Calculated properties

We ran DFT (r2SCAN) on Al4 Mg1 Sr1 [No. 191] (-2% uniaxial strain along [11-20]) and found that its density of states within about 0.2 eV of the Fermi energy is 0.457 states/eV per atom.
When WTaS3Se [P3m1] is calculated with DFT (r2SCAN), the density of states within about 0.2 eV of the Fermi energy is 0.405 states/eV per atom.
When Cu6In2N [Fm-3m] is calculated with hybrid DFT (HSE06) (remark: doubtful), the density of states within about 0.2 eV of the Fermi energy is 0.275 states/eV per atom.
When S2 Se4 Ti2 W1 [No. 8] is calculated with DFT (PBEsol), the density of states within about 0.2 eV of the Fermi energy is 0.501 states/eV per atom.
When YHf2N3 [P-3m1] (+2% uniaxial strain along [0001], other dimensions held) is calculated with hybrid DFT (HSE06), the density of states within about 0.2 eV of the Fermi energy is 0.216 states/eV per atom, the strain energy is 7.045 meV/atom and the axial stress under uniaxial loading (tensile positive) is 9.024 GPa.
We ran rev-vdW-DF2 on Ni1 Pt1 Y2 [No. 123] and found that its density of states within about 0.2 eV of the Fermi energy is 0.647 states/eV per atom.
We ran hybrid DFT (HSE06) on Au1 Mg1 Zn2 [No. 139] and found that its density of states within about 0.2 eV of the Fermi energy is 0.173 states/eV per atom and its average Fermi velocity is 12.63 10⁵ m/s.
When Au1 Sr2 [No. 139] is calculated with DFT (PBEsol) (remark: doubtful), the density of states within about 0.2 eV of the Fermi energy is 0.820 states/eV per atom.
We ran DFT-LDA on BaPtZnIn [R3m] (-0.75% uniaxial strain along [0001]) and found that its density of states within about 0.2 eV of the Fermi energy is 0.504 states/eV per atom, its average Fermi velocity is 4.801 10⁵ m/s, its strain energy is 0.353 meV/atom and its axial stress under uniaxial loading (tensile positive) is -0.399 GPa.
We ran r2SCAN+D3(BJ)-ATM on C1 Ge8 Si1 [No. 44] (-2.4% biaxial strain in the (001) plane) and found that its density of states within about 0.2 eV of the Fermi energy is 0.053 states/eV per atom.
We ran v2-sregTM on V2Zn5Fe [C222] (remark: doubtful) and found that its density of states within about 0.2 eV of the Fermi energy is 0.534 states/eV per atom, its spin polarization near the Fermi level is 44.95 % and its max. atomic spin moment ms is 2.210 μ_B.
When L12 AuCu3 is calculated with HISS, the density of states within about 0.2 eV of the Fermi energy is 0.163 states/eV per atom and the average Fermi velocity is 12.67 10⁵ m/s.
We ran OFR2 on Al1 Ga4 Pt2 Sr1 [No. 38] (on the lattice of SrMgPt2Ga4) and found that its density of states within about 0.2 eV of the Fermi energy is 0.378 states/eV per atom.
When Au3 Ba2 Si1 [No. 25] is calculated with rMS-RPBEl, the density of states within about 0.2 eV of the Fermi energy is 0.611 states/eV per atom.
When Al1 In1 La1 Y1 [No. 216] (on the lattice of LaYInZn) is calculated with hybrid DFT (HSE06), the density of states within about 0.2 eV of the Fermi energy is 0.348 states/eV per atom and the average Fermi velocity is 5.630 10⁵ m/s.
We ran DFT-LDA on Ba4 In1 Mg1 [No. 123] (remark: doubtful) and found that its density of states within about 0.2 eV of the Fermi energy is 0.851 states/eV per atom.
When Cr2 O1 [No. 164] (on the lattice of V2O) is calculated with DFT (r2SCAN), the density of states within about 0.2 eV of the Fermi energy is 0.735 states/eV per atom, the average Fermi velocity is 2.669 10⁵ m/s, the spin polarization near the Fermi level is 63.36 % and the max. atomic spin moment ms is 1.995 μ_B.
We ran WC on P1 Sc2 Se1 [No. 123] (on the lattice of Sc2AsSe) and found that its density of states within about 0.2 eV of the Fermi energy is 0.413 states/eV per atom and its average Fermi velocity is 6.029 10⁵ m/s.
When Mg1 Sn2 Y1 [No. 123] (+0.75% shear strain between [001] and [110]) is calculated with rMS-RPBEl, the density of states within about 0.2 eV of the Fermi energy is 0.462 states/eV per atom, the average Fermi velocity is 7.145 10⁵ m/s, the strain energy is 0.131 meV/atom and the shear stress component is 0.220 GPa.
We ran r2SCAN+D3(BJ) on 1T-TaSe2 (-1% uniaxial strain along [1-100]) and found that its density of states within about 0.2 eV of the Fermi energy is 0.499 states/eV per atom, its average Fermi velocity is 5.396 10⁵ m/s, its strain energy is 0.933 meV/atom and its axial stress under uniaxial loading (tensile positive) is -1.418 GPa.
We ran rVV10+SOC on S4 Se2 Ti1 V2 [No. 164] and found that its density of states within about 0.2 eV of the Fermi energy is 0.420 states/eV per atom, its max. atomic spin moment ms is 0.934 μ_B and its magnitude of the largest atomic orbital magnetic moment is 0.009 μ_B.
When Ca1 Ge1 In2 Si1 [No. 12] is calculated with hybrid DFT (HSE06), the density of states within about 0.2 eV of the Fermi energy is 0.080 states/eV per atom.
We ran hybrid DFT (HSE06) on Ca4 Pd1 Pt1 [No. 12] and found that its density of states within about 0.2 eV of the Fermi energy is 0.370 states/eV per atom.
When Cu1 O3 Sr2 [No. 71] (-1% biaxial strain in the (010) plane) is calculated with hybrid DFT (HSE06), the density of states within about 0.2 eV of the Fermi energy is 0.086 states/eV per atom, the strain energy is 1.779 meV/atom and the direction-averaged in-plane stress σip (positive for tension) is -2.045 GPa.